PdHf₂ (space group I4/mmm, no. 139), Pd_{Hf}×, 27-atom cell / r²SCAN / mean outward shift of the defect site's first shell of neighbours: 0.019 Å / largest shift of a host atom: 0.115 Å
Sr₃SeTe₂ (space group P6̄m2, no. 187), V_{Sr}× (next to 3 Se and 3 Te), 24-atom cell / r²SCAN / mean outward shift of the defect site's first shell of neighbours: 0.117 Å / largest shift of a host atom: 0.518 Å
Ti₂CaSrO₆ (space group I4̄2m, no. 121), Ti_{Ca}×, 40-atom cell / PBEsol / mean outward shift of the defect site's first shell of neighbours: -0.071 Å / largest shift of a host atom: 0.481 Å
Mo₂W₂S₃Te₅ (space group Pm, no. 6), Te_{W}× (next to 6 Te), 24-atom cell / rev-vdW-DF2 / mean outward shift of the defect site's first shell of neighbours: 0.274 Å / largest shift of a host atom: 0.631 Å
SnGeSi4 (space group P-1), neutral Sn vacancy, 36-atom cell / PBEsol / mean outward shift of the defect site's first shell of neighbours: -0.207 Å / largest shift of a host atom: 0.391 Å
Sn9Si (space group Cm), neutral Sn vacancy (site 5 of 9), 30-atom cell / PBEsol / mean outward shift of the defect site's first shell of neighbours: -0.636 Å / largest shift of a host atom: 0.720 Å
Mo₂W₂SeS₇ (space group Cm, no. 8), V_{S}× (site 4 of 7), 24-atom cell / PBE+D3(BJ) / mean outward shift of the defect site's first shell of neighbours: -0.048 Å / largest shift of a host atom: 0.058 Å
NbTa₂HfC₃ (space group R3m, no. 160), Nb_{Ta}× (6-fold site), 28-atom cell / PBE / mean outward shift of the defect site's first shell of neighbours: 0.012 Å / largest shift of a host atom: 0.014 Å
Lu2CdS4 (space group Fd-3m), neutral Cd-on-S antisite, 28-atom cell / LDA / mean outward shift of the defect site's first shell of neighbours: 0.232 Å / largest shift of a host atom: 0.490 Å
ordered Ge₀.₅Si₂.₅N₄ (space group R3̄m, no. 166), V_{N}× (next to 4 Si), 28-atom cell / PBE / mean outward shift of the defect site's first shell of neighbours: 0.033 Å / largest shift of a host atom: 0.052 Å
ordered Si₀.₅Ge₀.₅ (space group P3m1, no. 156), V_{Si}× (site 2 of 6), 48-atom cell / LDA / mean outward shift of the defect site's first shell of neighbours: -0.184 Å / largest shift of a host atom: 0.367 Å
Al₆GaBP₈ (space group P4̄2m, no. 111), V_{P}× (next to 3 Al and 1 Ga), 32-atom cell / PBE / mean outward shift of the defect site's first shell of neighbours: -0.183 Å / largest shift of a host atom: 0.374 Å